DFT results

With r²SCAN, we obtain for Ga_Zn (site 4 of 6) in Zn6S2SeTe3 (P3m1) (doped with 16.7% gallium) a calculated gap between filled and empty levels of 0.000 eV.
With WC, we obtain for Si7P (R-3m) (far configuration) a calculated gap between filled and empty levels of 0.000 eV.
Calculations on MgCdGe2As4 (I-4) with GGA-PBE yield a calculated gap between filled and empty levels of 0.114 eV.
With GGA-PBE, we obtain for Ga substituting for Si in Ge6Si (C2/m) (25% Ga) a calculated gap between filled and empty levels of 0.000 eV.
With r²SCAN+rVV10, we obtain for TiCuAl (P3m1) a calculated gap between filled and empty levels of 0.000 eV.
With rVV10, we obtain for Ge_P (next to 1 Al and 3 In) in In3AlP2As2 (R3m) (doped with 25% germanium) a calculated gap between filled and empty levels of 0.000 eV.
With DFT-LDA, we obtain for Pb substituting for Sb (site 2 of 2) in hexagonal GeSb4Te7 (P-3m1) (1 in 16) a calculated gap between filled and empty levels of 0.000 eV.
Calculations on a neutral N vacancy (site 2 of 8) in Ge4SnSiN8 (P1) (28-atom cell) with PW91 yield a calculated gap between filled and empty levels of 0.000 eV.
With HSE06@PBE, we obtain for S_F (site 4 of 4) in GaAl2F9 (Cmmm) (1 out of 18) a calculated gap between filled and empty levels of 2.119 eV, a net spin moment of the cell of 1 μB and a largest spin moment on one atom of 0.478 μB.
Calculations on neutral Sb_In in InGaSb2 (P3m1) (36-site supercell) with GGA-PBEsol yield a calculated gap between filled and empty levels of 0.000 eV.
Calculations on neutral Cu_Mg in MgCu2O4 (C2/c) (28-site supercell) with GGA-PBE yield a calculated gap between filled and empty levels of 0.137 eV.
With vdW-DF-cx, we obtain for In8PAs7 (R3) a calculated gap between filled and empty levels of 0.000 eV.